tetragonal Ba2MgAu3Bi4 (P-4m2) | r²SCAN+rVV10 | mean Bader charge (Ba): 1.33 e | mean Bader charge (Mg): 1.51 e | mean Bader charge (Au): -0.82 e | mean Bader charge (Bi): -0.43 e
tetragonal FeRhIr (I4mm) | DFT (r2SCAN) | mean Bader charge (Fe): 0.67 e | mean Bader charge (Rh): -0.24 e | mean Bader charge (Ir): -0.43 e
rhombohedral Fr2GeTe3O12 (R-3m) | DFT (r2SCAN) | mean Bader charge (Fr): 0.93 e | mean Bader charge (Ge): 2.62 e | mean Bader charge (Te): 3.50 e | mean Bader charge (O): -1.25 e
monoclinic C16H8F3I3N2 (Pc) | r²SCAN+rVV10 | mean Bader charge (C): 0.21 e | mean Bader charge (H): 0.08 e | mean Bader charge (N): -1.31 e | mean Bader charge (I): 0.26 e | mean Bader charge (F): -0.70 e
monoclinic Au2InBi (Pm) | DFT (r2SCAN) | mean Bader charge (Au): -0.65 e | mean Bader charge (In): 0.69 e | mean Bader charge (Bi): 0.60 e
trigonal Sc3Pt2Zn (P-3m1) | DFT (r2SCAN) | mean Bader charge (Sc): 1.61 e | mean Bader charge (Pt): -2.11 e | mean Bader charge (Zn): -0.61 e
ε-VO(PO4) (Cc) | DFT (r2SCAN) | mean Bader charge (V): 2.38 e | mean Bader charge (P): 3.91 e | mean Bader charge (O): -1.26 e
Sr2AuSi3 (Fmmm) | DFT (r2SCAN) | mean Bader charge (Sr): 1.40 e | mean Bader charge (Au): -1.33 e | mean Bader charge (Si): -0.49 e
monoclinic RbKIn2I4 (P2/m) | r²SCAN+rVV10 | mean Bader charge (Rb): 0.81 e | mean Bader charge (K): 0.83 e | mean Bader charge (In): 0.64 e | mean Bader charge (I): -0.73 e
monoclinic Ba5AuN (C2/c) | DFT (r2SCAN) | mean Bader charge (Ba): 0.74 e | mean Bader charge (Au): -1.83 e | mean Bader charge (N): -1.90 e
kilchoanite (Ca3Si2O7) | DFT (r2SCAN) | mean Bader charge (Ca): 1.63 e | mean Bader charge (Si): 3.30 e | mean Bader charge (O): -1.64 e
MgZrMn4 (F-43m) | DFT (r2SCAN) | mean Bader charge (Mg): 1.53 e | mean Bader charge (Zr): 1.07 e | mean Bader charge (Mn): -0.65 e
orthorhombic K2LiCrSe4 (Fddd) | r²SCAN+rVV10 | mean Bader charge (K): 0.82 e | mean Bader charge (Li): 0.87 e | mean Bader charge (Cr): 1.15 e | mean Bader charge (Se): -0.92 e
orthorhombic TiV2Sn (Ama2) | DFT (r2SCAN) | mean Bader charge (Ti): 0.91 e | mean Bader charge (V): 0.26 e | mean Bader charge (Sn): -1.43 e
monoclinic ordered CuTe0.5S1.5 (Cc) | DFT (r2SCAN) | mean Bader charge (Cu): 0.56 e | mean Bader charge (Te): 1.10 e | mean Bader charge (S): -0.74 e
monoclinic SrPtAuSb2 (P21/m) | DFT (r2SCAN) | mean Bader charge (Sr): 1.47 e | mean Bader charge (Pt): -1.18 e | mean Bader charge (Au): -0.65 e | mean Bader charge (Sb): 0.18 e